{"compound": "hydroxylated (101) face of α-cristobalite (SiO₂) bearing 4.9 Q³ silanols per nm²", "system": "etch step (*O)3SiCl + HF(g) + H2O(g) → (*O)3SiF + HCl(g) + H2O(g) (HF replacing Cl, with H2O as the proton's relay), 1.63 nm² supercell", "method": "HSE06-D3(BJ)//r²SCAN+rVV10 with a ωB97M-V cluster correction", "remark": "not checked against measurements", "combined adsorption energy E_ads of both molecules in the pre-reaction complex (negative if favourable) [eV]": -1.18, "net energy change from isolated reactants to isolated products [eV]": -0.39}
{"compound": "H-terminated Ge(111) (one H per surface Ge atom)", "system": "etch step (*Ge)3GeH + HF(g) + H2O(g) → (*Ge)3GeF + H2(g) + H2O(g) (HF replacing H, with H2O as the proton's relay), 1.25 nm² supercell", "method": "HSE06-D3(BJ)//r²SCAN+rVV10", "remark": "not checked against measurements", "combined adsorption energy E_ads of both molecules in the pre-reaction complex (negative if favourable) [eV]": -0.63, "net energy change from isolated reactants to isolated products [eV]": -0.22, "energy of reaction from infinitely separated reactants to surface-bound products prior to desorption [eV]": -0.59, "energy change on desorption of both gaseous product molecules [eV]": 0.36}
{"compound": "surface-chlorinated α-Al₂O₃(0001) with terminal Cl and bridging OH coverages of 5.1 and 5.1 nm⁻², respectively", "system": "etch step *AlCl + *OH + HF(g) + HF(g) → *AlCl-F + HF(g) + H2O(g) (HF turning OH into H2O, with a second HF as the proton's relay), 1.37 nm² supercell", "method": "RPBE//r²SCAN+rVV10", "remark": "not checked against measurements", "combined adsorption energy E_ads of both molecules in the pre-reaction complex (negative if favourable) [eV]": -0.07, "net energy change from isolated reactants to isolated products [eV]": -0.34}
{"compound": "β-Si₃N₄(0001) with 6.0 × 10^14 cm⁻² OH and 6.0 × 10^14 cm⁻² NH", "system": "etch step (*N)2(*NH)SiF + HF(g) + H2O(g) → (*N)(*NH)SiF2 + *NH + H2O(g) (HF breaking the Si-N back bond (to *N), with H2O as the proton's relay), surface unit cell of 1.50 nm²", "method": "r²SCAN+rVV10", "remark": "not checked against measurements; the surface is metastable, as it has a lower form", "combined adsorption energy of the two reactant molecules before reaction (negative = exothermic) [eV]": -1.20, "energy of reaction between the separated reactants and the separated products [eV]": -0.14, "minimum ΔE_rxn over the sites sampled (separated reactants → separated products) [eV]": -0.30, "energy change from the separated reactants to the products as adsorbed, desorption not included [eV]": -0.68}
{"compound": "4H-SiC(0001) surface with each topmost Si atom terminated by one H atom", "system": "etch step (*C)3SiH + HF(g) + H2O(g) → (*C)3SiF + H2(g) + H2O(g) (HF replacing H, with H2O as the proton's relay), 0.98 nm² supercell", "method": "HSE06-D3(BJ)//r²SCAN+rVV10", "remark": "not checked against measurements; on the hexagonally stacked one of this polytype's two terraces", "combined adsorption energy E_ads of both molecules in the pre-reaction complex (negative if favourable) [eV]": -0.64, "net energy change from isolated reactants to isolated products [eV]": -1.18, "energy of reaction from infinitely separated reactants to surface-bound products prior to desorption [eV]": -1.45, "energy change on desorption of both gaseous product molecules [eV]": 0.27}
{"compound": "aminated m-HfO₂(001) (3.8 bridging NH₂/nm², 3.8 bridging OH/nm²)", "system": "etch step *Hf + *OH + HCl(g) + H2O(g) → *Hf-Cl + H2O(g) + H2O(g) (HCl turning OH into H2O, with H2O as the proton's relay), surface unit cell of 1.06 nm²", "method": "rev-vdW-DF2//r²SCAN+rVV10", "remark": "not checked against measurements; the surface is metastable, as it has a lower form", "combined adsorption energy of the two reactant molecules before reaction (negative = exothermic) [eV]": -0.72, "minimum ΔE_rxn over the sites sampled (separated reactants → separated products) [eV]": 0.70}
{"compound": "NH₂/OH/NH-terminated a-Si₂N₂O (1.7, 3.4 and 3.4 groups/nm², respectively)", "system": "etch step (*NH)(*O)SiF2 + HF(g) + HF(g) → (*O)SiF3···*NH2 + HF(g) (HF adding across the Si-N back bond, with a second HF as the proton's relay; once the site has reacted with 1 HF), Si site with initial bond lengths Si–F 1.58 and 1.60 Å, Si–O 1.62 Å, Si–N 1.68 Å, 1.18 nm² cell", "method": "HSE06-D3(BJ)//r²SCAN+rVV10", "remark": "not checked against measurements; one patch of a glass that a learned potential made; one site of one small amorphous model; the surface is metastable, as it has a lower form", "combined adsorption energy E_ads of both molecules in the pre-reaction complex (negative if favourable) [eV]": -1.18, "net energy change from separated reactants to separated products at the best site located [eV]": -0.41}
{"compound": "GaAs(110), with one OH on each top Ga and one H on each top As", "system": "etch step *Ga + *OH + HF(g) + HF(g) → *Ga-F + HF(g) + H2O(g) (HF turning OH into H2O, with a second HF as the proton's relay), surface unit cell of 1.35 nm²", "method": "ωB97M-V//r²SCAN+rVV10", "remark": "not checked against measurements; the surface is metastable, as it has a lower form", "combined adsorption energy of the two reactant molecules before reaction (negative = exothermic) [eV]": -1.29, "energy of reaction between the separated reactants and the separated products [eV]": -0.38, "energy change from the separated reactants to the products as adsorbed, desorption not included [eV]": -1.46, "energy required to desorb both product molecules into the gas phase [eV]": 1.08}
{"compound": "H-terminated Si(110) (one H per surface Si atom)", "system": "etch step (*Si)(*SiH)2SiH + H2O(g) + H2O(g) → (*Si)(*SiH)2Si(OH) + H2(g) + H2O(g) (H2O replacing H, with a second H2O as the proton's relay), 1.25 nm² supercell", "method": "r²SCAN+rVV10", "remark": "not checked against measurements", "combined adsorption energy E_ads of both molecules in the pre-reaction complex (negative if favourable) [eV]": -0.53, "net energy change from isolated reactants to isolated products [eV]": -0.62, "energy of reaction from infinitely separated reactants to surface-bound products prior to desorption [eV]": -0.93, "energy change on desorption of both gaseous product molecules [eV]": 0.31}
{"compound": "fluorinated bixbyite Y2O3(111), with 3.1 bridging F per nm²", "system": "etch step *YF2 + *O + HF(g) + H2O(g) → *YF2-F + *O-H + H2O(g) (HF splitting its H-F bond over YF2 and O, with H2O as the proton's relay), surface unit cell of 1.94 nm²", "method": "HSE06-D3(BJ)//r²SCAN+rVV10", "remark": "not checked against measurements", "combined adsorption energy of the two reactant molecules before reaction (negative = exothermic) [eV]": -2.01, "energy of reaction between the separated reactants and the separated products [eV]": -1.59, "minimum ΔE_rxn over the sites sampled (separated reactants → separated products) [eV]": -1.60, "energy change from the separated reactants to the products as adsorbed, desorption not included [eV]": -2.64, "reaction energy of the product desorption step [eV]": 1.05}
{"compound": "fluorinated bixbyite In2O3(111), with 3.4 bridging F per nm²", "system": "etch step *InF2 + *O + HF(g) + HF(g) → *InF2-F + *O-H + HF(g) (HF splitting its H-F bond over InF2 and O, with a second HF as the proton's relay), 1.78 nm² cell", "method": "RPBE//r²SCAN+rVV10", "remark": "not checked against measurements", "combined adsorption energy E_ads of both molecules in the pre-reaction complex (negative if favourable) [eV]": -0.69, "net energy change from isolated reactants to isolated products [eV]": -0.43, "energy of reaction from infinitely separated reactants to surface-bound products prior to desorption [eV]": -0.89, "energy required to desorb the volatile reaction product [eV]": 0.46}
{"compound": "chlorinated (110) face of rutile-phase TiO₂ carrying 2.6 terminally bound and 2.6 bridge-bonded chlorine atoms per nm²", "system": "etch step *TiCl2 + *O + HF(g) + HF(g) → *TiCl2-F + *O-H + HF(g) (HF splitting its H-F bond over TiCl2 and O, with a second HF as the proton's relay), Ti–O = 1.83/1.84/1.96/2.01 Å and Ti–Cl = 2.47/2.50 Å for one Ti of the site before the step, 1.15 nm² supercell", "method": "RPBE//r²SCAN+rVV10", "remark": "not checked against measurements; includes the strain of a crowded layer; sensitive to the slab's thickness", "combined adsorption energy of the two reactant molecules before reaction (negative = exothermic) [eV]": -0.43}
{"compound": "fluorinated wurtzite ZnO(0001), with 5.6 bridging F per nm²", "system": "etch step *ZnF2 + *O + HF(g) + H2O(g) → *ZnF2-F + *O-H + H2O(g) (HF splitting its H-F bond over ZnF2 and O, with H2O as the proton's relay), surface unit cell of 1.08 nm²", "method": "RPBE//r²SCAN+rVV10", "remark": "not checked against measurements; the polar slab has an unscreened field", "combined adsorption energy of the two reactant molecules before reaction (negative = exothermic) [eV]": -1.14, "minimum ΔE_rxn over the sites sampled (separated reactants → separated products) [eV]": -0.24}
{"compound": "dimerized Si₀.₅Ge₀.₅(100) with OH at the Si end and H at the Ge end of each dimer, on alternating sides of the row", "system": "etch step (*Ge)2(*GeH)Si(OH) + HF(g) + HF(g) → (*Ge)2(*GeH)SiF + HF(g) + H2O(g) (HF replacing OH, with a second HF as the proton's relay), Si site with initial bond lengths Si-O 1.66 Å and Si-Ge 2.39, 2.39, 2.46 Å, breaking the 1.66 Å bond, 1.22 nm² cell", "method": "r²SCAN+rVV10", "remark": "not checked against measurements; one random arrangement of the alloy", "combined adsorption energy E_ads of both molecules in the pre-reaction complex (negative if favourable) [eV]": -1.21, "net energy change from isolated reactants to isolated products [eV]": -0.38, "energy of reaction from infinitely separated reactants to surface-bound products prior to desorption [eV]": -1.33, "energy change on desorption of both gaseous product molecules [eV]": 0.95}
{"compound": "(10-10) face of AlN with one F adsorbed on each topmost Al site and one H on each topmost N site", "system": "etch step *AlF + *NH + HF(g) + H2O(g) → *AlF-F + *NH-H + H2O(g) (HF splitting its H-F bond over AlF and NH, with H2O as the proton's relay), 0.93 nm² supercell", "method": "r²SCAN+rVV10", "remark": "not checked against measurements", "combined adsorption energy E_ads of both molecules in the pre-reaction complex (negative if favourable) [eV]": -1.27, "net energy change from isolated reactants to isolated products [eV]": 0.85, "energy of reaction from infinitely separated reactants to surface-bound products prior to desorption [eV]": 0.16, "energy required to desorb the volatile reaction product [eV]": 0.69}
{"compound": "GaN(10-10), with one F on each top Ga and one H on each top N", "system": "etch step *GaF + *N + HF(g) + H2O(g) → *GaF-F + *N-H + H2O(g) (HF splitting its H-F bond over GaF and N, with H2O as the proton's relay), surface unit cell of 0.99 nm²", "method": "ωB97M-V//r²SCAN+rVV10", "remark": "not checked against measurements", "combined adsorption energy of the two reactant molecules before reaction (negative = exothermic) [eV]": -1.21, "energy of reaction between the separated reactants and the separated products [eV]": 0.27, "energy change from the separated reactants to the products as adsorbed, desorption not included [eV]": 0.94}